r2SCAN gives monoclinic Ba₃ZnSn₃ in C2/m a mean Bader basin volume (Ba) of 31.3 Å³, a mean Bader basin volume (Zn) of 24.1 Å³ and a mean Bader basin volume (Sn) of 42.9 Å³. r2SCAN predicts that PrRhGe in Pnma has a mean Bader basin volume (Pr) of 19.9 Å³, a mean Bader basin volume (Rh) of 21.6 Å³ and a mean Bader basin volume (Ge) of 19.4 Å³. r²SCAN+U+rVV10 predicts that CdCl2-type NiI2 in R-3m has a mean Bader basin volume (Ni) of 12.4 Å³ and a mean Bader basin volume (I) of 38.6 Å³. r2SCAN predicts that tetragonal SrMg₂PtSi in I4mm has a mean Bader basin volume (Sr) of 19.5 Å³, a mean Bader basin volume (Mg) of 7.2 Å³, a mean Bader basin volume (Pt) of 41.4 Å³ and a mean Bader basin volume (Si) of 35.5 Å³. r²SCAN+rVV10 gives cubic Ba₆In₂NF in Fm3̄m a mean Bader basin volume (Ba) of 31.3 Å³, a mean Bader basin volume (In) of 59.7 Å³, a mean Bader basin volume (N) of 18.1 Å³ and a mean Bader basin volume (F) of 15.3 Å³. r2SCAN predicts that Zr4Ru3Cu in Pmmm has a mean Bader basin volume (Zr) of 13.6 Å³, a mean Bader basin volume (Ru) of 22.1 Å³ and a mean Bader basin volume (Cu) of 17.6 Å³. r²SCAN+rVV10 predicts that monoclinic Sr₂AcPaP₄ in P2/m has a mean Bader basin volume (Sr) of 19.9 Å³, a mean Bader basin volume (Ac) of 25.0 Å³, a mean Bader basin volume (Pa) of 21.2 Å³ and a mean Bader basin volume (P) of 34.3 Å³. r²SCAN+rVV10 gives triclinic Cu₂PS₅ in P1 a mean Bader basin volume (Cu) of 13.7 Å³, a mean Bader basin volume (P) of 10.4 Å³ and a mean Bader basin volume (S) of 24.6 Å³. r2SCAN predicts that monoclinic CeCoGa in C2/m has a mean Bader basin volume (Ce) of 20.5 Å³, a mean Bader basin volume (Co) of 15.0 Å³ and a mean Bader basin volume (Ga) of 19.0 Å³. r2SCAN predicts that cubic CaZn₃Sn₄O₁₂ in Im3̄ has a mean Bader basin volume (Ca) of 11.9 Å³, a mean Bader basin volume (Zn) of 10.1 Å³, a mean Bader basin volume (Sn) of 9.5 Å³ and a mean Bader basin volume (O) of 12.5 Å³. r²SCAN+rVV10 gives rhombohedral Sb₂Se₃ in R3̄c a mean Bader basin volume (Sb) of 23.5 Å³ and a mean Bader basin volume (Se) of 33.8 Å³. r²SCAN+rVV10 predicts that monoclinic K₃PaTi₂Te₆ in C2/m has a mean Bader basin volume (K) of 22.1 Å³, a mean Bader basin volume (Pa) of 23.0 Å³, a mean Bader basin volume (Ti) of 13.2 Å³ and a mean Bader basin volume (Te) of 44.8 Å³. r2SCAN predicts that tetragonal CaPtGe₃ in I4mm has a mean Bader basin volume (Ca) of 14.3 Å³, a mean Bader basin volume (Pt) of 25.7 Å³ and a mean Bader basin volume (Ge) of 19.7 Å³. r2SCAN gives Fr3RhF7 in P4/mbm a mean Bader basin volume (Fr) of 38.9 Å³, a mean Bader basin volume (Rh) of 10.3 Å³ and a mean Bader basin volume (F) of 15.7 Å³. r2SCAN predicts that tetragonal LiLa₂Ir₄Ge₃ in P4̄m2 has a mean Bader basin volume (Li) of 3.1 Å³, a mean Bader basin volume (La) of 20.3 Å³, a mean Bader basin volume (Ir) of 23.6 Å³ and a mean Bader basin volume (Ge) of 15.3 Å³. r²SCAN+U gives monoclinic CrSbO₅ in C2/c a mean Bader basin volume (Cr) of 7.6 Å³, a mean Bader basin volume (Sb) of 9.0 Å³ and a mean Bader basin volume (O) of 15.7 Å³. r²SCAN+rVV10 predicts that rhombohedral Rb₃SbO₃Se in R3c has a mean Bader basin volume (Rb) of 28.2 Å³, a mean Bader basin volume (Sb) of 15.7 Å³, a mean Bader basin volume (O) of 21.3 Å³ and a mean Bader basin volume (Se) of 39.6 Å³. r2SCAN predicts that tetragonal Ce₂MgSi₂ in P4/mbm has a mean Bader basin volume (Ce) of 23.6 Å³, a mean Bader basin volume (Mg) of 13.9 Å³ and a mean Bader basin volume (Si) of 29.5 Å³. r²SCAN+rVV10 predicts that triclinic Y(NH₃)Br₃ in P1̄ has a mean Bader basin volume (Y) of 14.5 Å³, a mean Bader basin volume (N) of 18.1 Å³, a mean Bader basin volume (H) of 4.0 Å³ and a mean Bader basin volume (Br) of 40.7 Å³. r2SCAN predicts that tetragonal Mg₄NbRh₅ in P4/mmm has a mean Bader basin volume (Mg) of 5.2 Å³, a mean Bader basin volume (Nb) of 12.7 Å³ and a mean Bader basin volume (Rh) of 23.6 Å³. r2SCAN gives monoclinic NH₄AlBP₂O₈(OH) in P2₁/c a mean Bader basin volume (N) of 15.3 Å³, a mean Bader basin volume (H) of 2.7 Å³, a mean Bader basin volume (Al) of 3.2 Å³, a mean Bader basin volume (B) of 1.1 Å³, a mean Bader basin volume (P) of 2.7 Å³ and a mean Bader basin volume (O) of 15.0 Å³. r2SCAN predicts that Ca8Mg2Ir in C2/m has a mean Bader basin volume (Ca) of 20.5 Å³, a mean Bader basin volume (Mg) of 70.3 Å³ and a mean Bader basin volume (Ir) of 65.5 Å³. r²SCAN+rVV10 predicts that triclinic C₁₂H₂₁NO₄ in P1 has a mean Bader basin volume (C) of 7.6 Å³, a mean Bader basin volume (H) of 6.7 Å³, a mean Bader basin volume (O) of 16.4 Å³ and a mean Bader basin volume (N) of 13.3 Å³. r²SCAN+U predicts that monoclinic CaLaFeTiO₆ in Pc has a mean Bader basin volume (Ca) of 11.6 Å³, a mean Bader basin volume (La) of 17.1 Å³, a mean Bader basin volume (Fe) of 7.4 Å³, a mean Bader basin volume (Ti) of 6.7 Å³ and a mean Bader basin volume (O) of 12.5 Å³. r²SCAN+U predicts that monoclinic MnP₂O₇ in P2₁/c has a mean Bader basin volume (Mn) of 6.5 Å³, a mean Bader basin volume (P) of 2.8 Å³ and a mean Bader basin volume (O) of 14.9 Å³. r²SCAN+U predicts that MnO2 in P42/m has a mean Bader basin volume (Mn) of 6.7 Å³ and a mean Bader basin volume (O) of 12.9 Å³. r²SCAN+rVV10 predicts that AuAsSe4 in P-1 has a mean Bader basin volume (Au) of 25.3 Å³, a mean Bader basin volume (As) of 18.2 Å³ and a mean Bader basin volume (Se) of 31.9 Å³. r2SCAN gives orthorhombic PdCuZn₃ in Pnma a mean Bader basin volume (Pd) of 17.2 Å³, a mean Bader basin volume (Cu) of 12.8 Å³ and a mean Bader basin volume (Zn) of 12.3 Å³. r2SCAN gives tetragonal HoBi₂O₄I in P4/mmm a mean Bader basin volume (Ho) of 12.8 Å³, a mean Bader basin volume (Bi) of 20.4 Å³, a mean Bader basin volume (O) of 13.4 Å³ and a mean Bader basin volume (I) of 40.0 Å³. r2SCAN gives orthorhombic Ta₃O₈ in Pmma a mean Bader basin volume (Ta) of 9.1 Å³ and a mean Bader basin volume (O) of 14.8 Å³. r2SCAN predicts that hexagonal ScAlCO in P6₃mc has a mean Bader basin volume (Sc) of 8.7 Å³, a mean Bader basin volume (Al) of 4.2 Å³, a mean Bader basin volume (C) of 19.0 Å³ and a mean Bader basin volume (O) of 14.4 Å³. r²SCAN+rVV10 predicts that BaCeCuSeS2 in Cmcm has a mean Bader basin volume (Ba) of 27.0 Å³, a mean Bader basin volume (Ce) of 20.1 Å³, a mean Bader basin volume (Cu) of 14.2 Å³, a mean Bader basin volume (Se) of 31.1 Å³ and a mean Bader basin volume (S) of 31.0 Å³.